{"formula": "WMnO4", "sg": "Cmmm", "xc": "SevenNet-0 (machine-learned potential)", "shear modulus (Hill average) [GPa]": 47.82, "Young's modulus (Hill average) [GPa]": 126.7}